With r2SCAN, we obtain for a neutral Sc interstitial in Sc6C2PSe3 in P-1 (36-atom cell) a maximum host-atom displacement of 0.566 Å.